Crystal & Symmetry & System & Functional & Result \\
\hline
Ga1 In3 Se3 Te1 & P3m1, no. 156 & - & PBE+D3(BJ) & unit-cell edge length a 4.047 Å; unit-cell edge length c 16.58 Å; density 5.497 g cm⁻³; mean nearest-neighbor separation 2.650 Å; mean bond length at the Te site for 3-fold coordination 2.799 Å \\
ordered Ge$_{0.1875}$Si$_{0.8125}$ & Cm, no. 8 & P$_{Si}$ center (site 7 of 13), x_P = 7.69% & DFT-PBEsol & unit-cell edge length a 25.14 Å; b lattice parameter 3.883 Å; unit-cell edge length c 6.685 Å; ⟨d⟩ from the doped site to its 4 NNs 2.334 Å; relative change in mean atomic volume -1.407 % \\
lautite (CuAsS) & - & Si$_{As}$ center, site fraction 1/8 & DFT-r2SCAN & unit-cell edge length a 11.30 Å; b lattice parameter 3.759 Å; unit-cell edge length c 5.389 Å; ⟨d⟩ from the doped site to its 4 NNs 2.332 Å; relative change in mean atomic volume -1.009 % \\
rock-salt MgSe & Fm-3m & I substituting for Se, 1 in 27 & DFT-PBE & unit-cell edge length a 5.544 Å; ⟨d⟩ from the doped site to its 6 NNs 2.996 Å; relative change in mean atomic volume 1.931 % \\
baddeleyite (zirconium dioxide) & - & H$_{O}$ center (3-fold site), site fraction 1/16 & DFT-PBEsol & unit-cell edge length a 5.135 Å; b lattice parameter 5.203 Å; unit-cell edge length c 5.309 Å; ⟨d⟩ from the doped site to its 3 NNs 2.131 Å; relative change in mean atomic volume -0.123 % \\
C1 Hf4 N3 & Pm$\bar{3}$m, no. 221 & Ge$_{C}$ center, site fraction 1/4 & DFT-r2SCAN & unit-cell edge length a 4.598 Å; ⟨d⟩ from the doped site to its 6 NNs 2.442 Å; relative change in mean atomic volume 3.756 % \\
ordered GaP$_{0.4}$As$_{0.6}$ & R3m, no. 160 & Sb$_{As}$ center (site 2 of 3), site fraction 1/12 & DFT-PBEsol & unit-cell edge length a 3.957 Å; unit-cell edge length c 48.41 Å; ⟨d⟩ from the doped site to its 4 NNs 2.555 Å; relative change in mean atomic volume 1.267 % \\
niobium tin sulfide (NbSn$_{2}$S$_{6}$) & P$\bar{3}$m1, no. 164 & - & rVV10 & unit-cell edge length a 3.636 Å; unit-cell edge length c 17.56 Å \\
ordered W$_{0.5}$Mo$_{0.5}$O$_{3}$ & P4/nmm, no. 129 & - & DFT-PBEsol & unit-cell edge length a 5.287 Å; unit-cell edge length c 7.978 Å \\
Sc2InN3 & C2/m & - & DFT (LDA) & unit-cell edge length a 10.54 Å; b lattice parameter 3.185 Å; unit-cell edge length c 9.040 Å; density 5.997 g cm⁻³; mean nearest-neighbor separation 2.204 Å; conventional-cell β 115.7 ° \\
ordered Ge$_{0.5}$Si$_{2.5}$N$_{4}$ & Pm, no. 6 & C$_{N}$ center (site 1 of 8), x_C = 12.5% & DFT-r2SCAN & unit-cell edge length a 7.768 Å; b lattice parameter 2.908 Å; unit-cell edge length c 7.816 Å; ⟨d⟩ from the doped site to its 3 NNs 1.858 Å; relative change in mean atomic volume 2.396 % \\
titanium osmium phosphide (TiOsP) & P31m, no. 157 & - & DFT-PBEsol & unit-cell edge length a 6.219 Å; unit-cell edge length c 3.677 Å \\
ordered InP$_{0.5}$As$_{0.5}$ & P3m1, no. 156 & - & DFT-PBE & unit-cell edge length a 4.285 Å; unit-cell edge length c 7.045 Å; density 4.973 g cm⁻³; mean nearest-neighbor separation 2.610 Å; shortest interatomic distance 2.591 Å \\
zirconium silicon sulfide & P4/nmm, no. 129 & Cl$_{S}$ center, site fraction 1/8 & DFT-r2SCAN & unit-cell edge length a 3.554 Å; unit-cell edge length c 8.174 Å; ⟨d⟩ from the doped site to its 5 NNs 2.771 Å; relative change in mean atomic volume 0.613 % \\
Br1 P1 Ti2 & P$\bar{6}$m2, no. 187 & - & DFT-PBE & unit-cell edge length a 3.349 Å; unit-cell edge length c 7.047 Å; density 5.011 g cm⁻³; mean nearest-neighbor separation 2.544 Å; shortest interatomic distance 2.466 Å \\
Y2Sc3N5 & Immm & - & DFT-PBEsol & unit-cell edge length a 3.260 Å; b lattice parameter 4.653 Å; unit-cell edge length c 16.38 Å; density 5.116 g cm⁻³; mean nearest-neighbor separation 2.272 Å; shortest interatomic distance 2.241 Å \\